According to DFT-HSE06, wz-ZnO with Sn and compensating vacancies on 2.08% and 2.08% of the cation lattice sites, respectively (fully relaxed, single Zn46SnO48 SQS) (remark: not checked against measurements) has a static permittivity perpendicular to c (at fixed strain) of 8.28 and a static permittivity along c (at fixed strain) of 9.40.
At the DFT-PBEsol level, wurtzite GaN with 16.7% Ca and 16.7% Zr on the cation sublattice ((0001) film, biaxial strain ε = -2%, one quasi-random cation arrangement in a Ga32Ca8Zr8N48 cell) (remark: not checked against measurements) shows a static permittivity perpendicular to c (at fixed strain) of 12.05 and a static permittivity along c (at fixed strain) of 14.01.
At the r2SCAN+rVV10 level, wz-ZnO with Zr and compensating vacancies on 2.08% and 2.08% of the cation lattice sites, respectively (fully relaxed, single Zn46ZrO48 SQS) (remark: not checked against measurements) shows a static permittivity perpendicular to c (at fixed strain) of 8.87 and a static permittivity along c (at fixed strain) of 11.06.
According to DFT-HSE06, wurtzite GaN with 8.33% Sr and 8.33% Hf on the cation sublattice (fully relaxed, single Ga40Sr4Hf4N48 SQS) (remark: not checked against measurements) has a static permittivity perpendicular to c (at fixed strain) of 10.34 and a static permittivity along c (at fixed strain) of 12.23.
At the r2SCAN+rVV10 level, S-doped wurtzite ZnO (8.33% anion substitution) (fully relaxed Zn48O44S4 supercell) (remark: not checked against measurements) shows a static permittivity perpendicular to c (at fixed strain) of 8.93 and a static permittivity along c (at fixed strain) of 9.86.
At the r2SCAN+rVV10 level, w-AlN with 25% of the cation sites occupied by Mg and 25% by Hf (dopants filling adjacent c-planes in sequence) (fully relaxed Al24Mg12Hf12N48 supercell) shows a static permittivity perpendicular to c (at fixed strain) of 9.40 and a static permittivity along c (at fixed strain) of 10.38.
At the DFT-PBEsol level, calcium-doped wurtzite Zn0.67Mg0.33O (16.7% of cation sites) (fully relaxed, single Zn24Mg16Ca8O48 SQS) (remark: not checked against measurements) shows a static permittivity perpendicular to c (at fixed strain) of 7.79 and a static permittivity along c (at fixed strain) of 9.46.